BEEF-vdW on rescaled rev-vdW-DF2 geometries gives Hf_Rh in Rh(110) (site depth 1.2 Å) (remark: the same calculation in rev-vdW-DF2 missed its lab check on pure metals) a substitution energy (Hf taken from solid Hf, Rh returned to solid Rh) of -2.86 eV and a segregation energy (from the like site 5.2 Å deep, negative if this site is favored) of -0.30 eV.

scalar-relativistic PBE0 predicts that the isolated neutral Ti–Zr diatomic system (head-on impact, CM-frame energies, lowest electronic state obtained) (remark: not checked against measurements) has a distance of closest approach (at 1000 eV) of 0.573 Å and a distance of closest approach (at 3000 eV) of 0.3937 Å.

r2SCAN+rVV10 gives Ru(acac)3 adsorbed on hydroxylated monoclinic ZrO2(-111), with 4.5 bridging OH per nm² (coverage 0.56 per nm², intact) (remark: not checked against measurements; partly dissociated, with a bond stretched by over 18%; a bond of the surface opens) an adsorption energy (negative if bound) of -1.92 eV.

B2GP-PLYP-D3(BJ)//ωB97X-D3(BJ) gives the SiHCl⁺ + H + 2e⁻ channel in electron ionization of gaseous SiH2Cl (remark: not checked against measurements) a thermochemical threshold energy at 0 K of 11.52 eV.

r2SCAN+rVV10 gives the band of the symmetric Cu-N stretch of NH bonded to C and two Cu (one mode per cell) at the reacting site after the step aniline → NHPh* + H* (aniline dissociates at a bond to H) on clean Cu(111) (in-plane cell area of 0.9 nm²) (remark: the product may have lower forms) a mean length of the stretching bonds of 2.050 Å, a Cartesian force constant between the bond's two atoms (along the bond) of 3.4 eV/Å² and a share of the named motion in the band of 50 %.

ωB97M-V//ωB97X-D3(BJ) predicts that the gas-phase dissociative electron attachment e⁻ + CH2SH → HSCH⁻ + H (parent molecule: sulfanylmethyl radical) (remark: not checked against measurements) has a thermochemical threshold energy at 0 K of 3.34 eV.

ωB97M-V//ωB97X-D3(BJ) predicts that the gas-phase dissociation RhCp(CO)(CNMe)⁺ → RhCp(CO) + CNMe⁺ (CNMe: methyl isocyanide) (remark: not checked against measurements; a ground state's spin is unsure) has a dissociation energy at 0 K of 7.20 eV.

r2SCAN+rVV10 gives the etch step (*Si)2GeF2 + F2(g) → (*Si)GeF3 + *SiF (F2 breaking the Ge-Si back bond; once the site has reacted with 1 F2) on Si0.5Ge0.5(100)-(2×1), with one F on each dimer atom (at a site where one Ge atom starts bonded to F at 1.72, F at 1.77, Si at 2.39, Si at 2.40 Å, 1.22 nm² cell) (remark: not checked against measurements; one random arrangement of the alloy) a reaction energy (from the separated reactants to the product) of -6.64 eV and a reaction energy (from the separated reactants to the product, at the best site found) of -6.91 eV.

LAK on r2SCAN geometries gives an In atom (bonded to 5 O and 1 H; to 6 O without the defect; 2.11 Å from the defect) at an O vacancy holding one H (charge +1; as H on metal; the missing O was bonded to 2 In and 2 Zn; nearest metals Zn at 2.0 Å, Zn at 2.0 Å, In at 2.1 Å, Zn at 3.2 Å and Ga at 3.3 Å) in amorphous InGaZnO4 (cooled at 270 K/ps) (remark: such values missed their lab check, which had only other elements; a learned potential made the glass; includes a lasting rearrangement of the glass; the sign means little, as η is near 1) a quadrupole coupling C_Q of ¹¹⁵In of -245 MHz.

ωB97M-V/SMD//B3LYP-D4 predicts that the aqueous cleavage of the Si-N bond of Si(OSiH3)3-NHSiH3 (a cluster model of silicon oxynitride) by water (helped by H3PO4) (3 further explicit waters, etchant at 1 mol/L, associative path) (remark: this method missed its lab check; the change with temperature is unreliable; ωB97M-V's Si-N barriers are far below those from measured etch rates) has a Gibbs energy barrier at 80 °C (largest rise from the reactants or any minimum reached first) of 73.6 kJ/mol, a log10 of the Eyring rate per bond in s⁻¹ (80 °C, 1 mol/L of etchant) of 2.0, a Gibbs energy barrier at 160 °C (largest rise from the reactants or any minimum reached first) of 90.7 kJ/mol and a log10 of the Eyring rate per bond in s⁻¹ (160 °C, 1 mol/L of etchant) of 2.0.

r2SCAN+rVV10 gives the reaction O-H* + (O)2WF4* → (O)3WF3* + HF (later ligand exchange; following O-H* + WF6 → O-WF5* + HF and then O-H* + O-WF5* → (O)2WF4* + HF; the grafted W is bonded to two O of the surface) on a-SiO2 surface, OH coverage 4.1 nm⁻² (A = 1.45 nm² per surface cell) (remark: not checked against measurements; may be largely strain; one patch of a glass that a learned potential made) a reaction energy (to the separated products) of 1.15 eV and a reaction energy (to the adsorbed products, before desorption) of 1.91 eV.

transition-state theory on r2SCAN+rVV10 predicts that bis(ethylbenzene)molybdenum adsorbed on a full inhibitor layer of trimethoxy(propyl)silane (bound by Si(nPr)(OMe)3 → SiC5H13O2* + CH2O* + ½ H2; 2.0 per nm²), less one molecule per cell, on clean Mo(110) (10 Pa gas pressure, 1.54 nm² cell) (remark: not checked against measurements; with estimated vibrations) has a log10 of the equilibrium fractional coverage by the intact molecule, ignoring reactions (250 °C) of -0.3.

PBE0-D3(BJ)//ωB97X-D3(BJ) predicts that neutral loss of C6H6 on electron ionization of gaseous W(C6H6)(CO)2 (products: W(CO)2⁺ + C6H6 + 2 e⁻) (remark: not checked against measurements; a ground state's spin is unsure) has a thermochemical threshold energy at 0 K of 10.86 eV.

rev-vdW-DF2 gives an ordered monolayer of the carboxylic acid C13H10O2 (R-COOH → RCOO* + H*, R = biphenyl-4-yl, H* on a surface anion) on bare monoclinic WO3(001) (3.69 molecules per nm², 2 per cell) (remark: not checked against measurements; protons moved, so the layer isn't quite the equation's product) a reaction energy per molecule (from the uncoated surface and the gas, negative if favourable) of -1.88 eV and a reaction energy per area (from the uncoated surface and the gas, negative if favourable) of -6.9 eV/nm².

ωB97M-V//ωB97X-D3(BJ) predicts that the gas-phase oxidative addition Rh(C2H4)Cp + NH3 → RhH(C2H4)(NH2)Cp (remark: this method missed its lab check on transition metals' reaction enthalpies) has a reaction enthalpy at 298 K of -4.8 kJ/mol, a Gibbs energy of reaction at 100 °C and 1 bar of 51.8 kJ/mol, a Gibbs energy of reaction at 200 °C and 1 bar of 67.0 kJ/mol, a Gibbs energy of reaction at 300 °C and 1 bar of 81.9 kJ/mol and a Gibbs energy of reaction at 400 °C and 1 bar of 96.6 kJ/mol.

HSE06 on r2SCAN geometries predicts that a Ga atom (bonded to 4 O; to 5 O without the defect; 3.86 Å from the defect) at interstitial H (charge -1; as H on metal; nearest metals Ga at 1.6 Å, Ga at 2.5 Å, Ga at 2.6 Å, Ga at 2.8 Å and Ga at 3.7 Å) in amorphous Ga2O3 (remark: such values missed their lab check; a learned potential made the glass; usually not the lowest form at this charge; includes a lasting rearrangement of the glass) has a quadrupole coupling C_Q of ⁷¹Ga of 10.1 MHz.

r2SCAN+rVV10//rev-vdW-DF2 gives the Al-terminated (110) facet of γ-phase TiAl with adsorbed N atoms (in-plane cell area 1.37 nm²) (remark: not checked against measurements; the surface itself rearranges; may be far too high, as forms that rebuild the surface were set aside; the slab's lower magnetic state isn't used) a mean formation energy per adsorbate (14.6 per nm², against N2(g)) of -1.91 eV.

PBEsol gives a Co atom occupying a vanadium lattice site in vanadium disilicide (VSi2) (P6222) (remark: not checked against measurements) a formation energy relative to that of Co's most stable site (extreme V-rich limit, where a native defect costs no energy) of 1.09 eV, a formation energy relative to that of Co's most stable site (extreme Si-rich limit, where a native defect costs no energy) of 0.00 eV and a formation energy relative to that of Co's most stable site (chemical potentials midway between their two extremes) of 0.00 eV.

HSE06-D3(BJ)//r2SCAN+rVV10 predicts that the reaction H* + H* → H2(g) (recombinative desorption) at an atom of a step's edge and the lower terrace's nearest (C-H and Si-H) on H-passivated 4H-SiC(0001) surface with bilayer steps (A = 2.62 nm² per surface cell) (remark: not checked against measurements) has a reaction energy (to the separated products) of 3.91 eV, a reaction energy (to the adsorbed products, before desorption) of 3.83 eV and a desorption energy of the gaseous product of 0.08 eV.

rev-vdW-DF2 predicts that the reaction SiCl* + H* → HCl* + Si* on Si-terminated hexagonal MoSi2(10-11) (remark: this method missed its lab check) has an activation barrier from the separately adsorbed reactants of 1.74 eV.

HSE06 (relaxed in HSE06) gives F on O's site in amorphous In-Ga-Zn oxide (In:Ga:Zn = 5:1:6) (at an O site originally bonded to In at 1.99 Å, In at 2.19 Å, In at 2.20 Å, In at 2.24 Å) (remark: a learned potential made the glass; not checked against measurements; one site in one model) a reaction energy of filling the O vacancy (negative if favourable) (from ½F2, charge 0 when empty and +1 when filled, Fermi level at the conduction band minimum) of -3.26 eV and a reaction energy of filling the O vacancy (negative if favourable) (from ½F2, charge +2 when empty and +1 when filled, Fermi level at the conduction band minimum) of -3.28 eV.

PBEsol on HSE06 geometries predicts that a Cu atom occupying a Ti lattice site in rutile titanium dioxide (P42/mnm) (charge -1, spin 1, about D2h symmetry, nucleus: O with 2 Ti at 1.90 to 1.92 Å and 1 Cu at 1.99 Å, 1.99 Å from the atom with the most spin, mean of 4 alike) has an isotropic ¹⁷O hyperfine coupling a of -19.5 MHz, an axial ¹⁷O hyperfine coupling b (A∥ = a + 2b) of -12.3 MHz, a quadrupole coupling eQVzz/h of ¹⁷O of -3.94 MHz and a net spin on the atom (in its Voronoi cell) of 0.155 electrons.

PBE0-D3(BJ) gives gaseous P(OiPr)3 a shortest P-O distance (centre to ligand) of 1.606 Å, a longest P-O distance (centre to ligand) of 1.643 Å, an intrinsic atomic orbital charge on the central P of 1.23 e and a Bader charge on the central P of 2.30 e.

ωB97M-V//ωB97X-D3(BJ) predicts that the gas-phase dissociation MnBr2⁺ → MnBr⁺ + Br (remark: not checked against measurements; spin-contaminated) has a dissociation energy at 0 K of 1.32 eV.

optB88-vdW//rev-vdW-DF2 predicts that the reaction Ru(Cp)* → Ru(cyclo[CCHCHCHCH])* + H* on Ru(10-11) (remark: the same calculation in rev-vdW-DF2 missed its lab check) has an activation barrier from the adsorbed reactant of 1.02 eV.

HSE06 predicts that wurtzite GaN alloyed with Ca and Nb at 33.3% and 16.7% of the cation sites, respectively (single-domain, fully relaxed Ga24Ca16Nb8N48 supercell, one special quasi-random structure) (remark: not checked against measurements) has a piezoelectric constant e31 of -0.28 C/m², a piezoelectric constant e15 of -0.16 C/m² and a piezoelectric constant e31,f of a clamped film of -0.36 C/m².

ωB97X-D3(BJ) gives gaseous S2Cl2⁺ (doublet, cation of: disulfur dichloride) a S-Cl bond length of 1.960 Å and a S-S distance of 1.996 Å.

LC-ωPBE-D3(BJ)/SMD//B3LYP-D4 with no outer waters gives the conversion of singlet distorted octahedral [WO2Cl(OH)(H2O)2] to singlet trigonal bipyramidal [WO2Cl(OH)(H2O)] in aqueous solution (balanced with H2O(l)) (remark: not checked against measurements) a standard Gibbs energy change at 25 °C of 18.5 kJ/mol.

r2SCAN+rVV10 gives the reaction O-H* + ZnEt2 → O-ZnEt* + C2H6 (first ligand exchange) on hydroxylated α-Al2O3(0001), with 15.3 bridging OH per nm² (1.37 nm² cell) a Bader charge of the reacting H atom at the transition state of 0.38 e, a Bader charge of the reacting Zn atom at the transition state of 1.08 e and a Bader charge of the reacting C atom at the transition state of -0.34 e.

CCSD(T) with measured sublimation enthalpies gives the reaction Ir(MeCp)(cod)(g) + 9/2 CH3CH(CH3)OH(g) → Ir(s) + 9/2 CH3C(CH3)O(g) + 7 C2H4(g) (cod: 1,5-cyclooctadiene) a reaction enthalpy at 298 K of 4.87 eV.

binary-encounter-Bethe (BEB) theory on Hartree-Fock orbitals with an ωB97M-V threshold gives gaseous ZnMe(NEtMe) (name: (ethylmethylamido)(methyl)zinc) (remark: not checked against measurements) a total electron-impact ionization cross section at 50 eV of 15.3 Å², a total electron-impact ionization cross section at 70 eV of 16.3 Å², a total electron-impact ionization cross section at 100 eV of 16.1 Å², a total electron-impact ionization cross section at 200 eV of 13.1 Å², a total electron-impact ionization cross section at 500 eV of 7.99 Å² and a total electron-impact ionization cross section at 1000 eV of 4.97 Å².

ωB97M-V/SMD//B3LYP-D4 gives the aqueous cleavage of the Si-Si bond of SiH-Si under the dimer of a nine-atom cage cut from Si(100) and capped with H (a cluster model of silicon) by F⁻ (3 additional explicit water molecules, 1 M etchant, direct pathway without adduct formation) (remark: this method missed its lab check; the change with temperature is unreliable) a Gibbs energy barrier at 80 °C (largest rise from the reactants or any minimum reached first) of 128.6 kJ/mol and a log10 of the Eyring rate per bond in s⁻¹ (80 °C, 1 mol/L of etchant) of -6.2.